Simulation summary

One impact of a neutral 25 eV F atom on bare W(110) surface (incident along the normal, aimed at a point 0.1 Å from the highest W atom, on a line that passes 0.10 Å from W at the top and 1.48 Å from W 2.1 Å below the top, slab at 0 K, at the moment of the greatest force on the projectile) was studied in r2SCAN+rVV10 on r2SCAN geometries (remark: not checked against measurements; the pseudopotentials make the closest collision's repulsion too high; one trajectory, not a mean), where its potential energy referenced to the undisturbed surface and a distant projectile equals 22.83 eV.
Within RPBE on r2SCAN geometries, one impact of a neutral 50 eV Ar atom on amorphous SiO$_2$ with free OH at a surface density of 1.4 groups/nm² (incident at 75° from the normal, on a line that passes 1.57 Å from O 0.6 Å below the top and 1.87 Å from O 0.4 Å below the top, slab at 0 K, at the moment of the greatest force on the projectile) (remark: not checked against measurements; one trajectory, not a mean; a learned potential made the glass) is found to have a potential energy referenced to the undisturbed surface and a distant projectile of 5.69 eV.
Within r²SCAN, one impact of a neutral 6.8 eV Xe atom on bare Pt(111) (incident at 45° from the normal, on a line that passes 0.88 Å from Pt at the top and 1.29 Å from Pt at the top, slab at 0 K, at the moment of the greatest force on the projectile) (remark: not checked against measurements; one trajectory, not a mean) is found to have a potential energy referenced to the undisturbed surface and a distant projectile of 3.36 eV.
One impact of a neutral 25 eV Ar atom on Si(100)-2×1 fully covered by Cl-Si-Si-Cl dimers (incident along the normal, aimed at a point 0.1 Å from the middle of the widest gap between the top atoms, on a line that passes 1.90 Å from Si 1.2 Å below the top and 0.15 Å from Si 2.5 Å below the top, slab at 0 K, at the moment of the greatest force on the projectile) was studied in r²SCAN (remark: not checked against measurements; one trajectory, not a mean), where its potential energy referenced to the undisturbed surface and a distant projectile equals 13.81 eV.
One impact of a neutral 5 eV O atom on bare Cu(111) surface (incident along the normal, aimed at a point 0.1 Å from the highest Cu atom, on a line that passes 0.10 Å from Cu at the top and 1.36 Å from Cu 2.1 Å below the top, slab at 0 K, at the moment of the greatest force on the projectile) was studied in RPBE on r2SCAN geometries (remark: not checked against measurements; one trajectory, not a mean), where its potential energy referenced to the undisturbed surface and a distant projectile equals 4.26 eV.
One impact of a neutral 14 eV Ar atom on graphite(0001) surface (incident at 60° from the normal, on a line that passes 1.74 Å from C at the top and 1.03 Å from C at the top, slab at 0 K, at the moment of the greatest force on the projectile) was studied in PBEsol on r2SCAN geometries (remark: not checked against measurements; one trajectory, not a mean), where its potential energy referenced to the undisturbed surface and a distant projectile equals 2.29 eV.
Within r²SCAN, one impact of a neutral 25 eV Cl atom on bare ($\bar{1}$11)-oriented monoclinic HfO$_2$ surface (incident along the normal, on a line that passes 0.80 Å from O 1.2 Å below the top and 1.59 Å from Hf 1.2 Å below the top, slab at 0 K, at the moment of the greatest force on the projectile) (remark: not checked against measurements; one trajectory, not a mean) is found to have a potential energy referenced to the undisturbed surface and a distant projectile of 12.62 eV.
One impact of a neutral 35 eV Ar atom on rearranged amorphous Si$_3$N$_4$ with NH$_2$ and NH groups (incident along the normal, aimed at a point 0.1 Å from the middle of the widest gap between the top atoms, on a line that passes 1.87 Å from H 2.1 Å below the top and 0.54 Å from N 3.1 Å below the top, slab at 0 K, at the moment of the greatest force on the projectile) was studied in r²SCAN (remark: not checked against measurements; one trajectory, not a mean; a learned potential made the glass), where its potential energy referenced to the undisturbed surface and a distant projectile equals 12.24 eV.